Calculated properties

Q: What does PET-OMAD-S (machine-learned potential) give for PdTl2Br4Cl2 (space group I4/mmm)?
A: The formation energy is -0.7 eV per atom.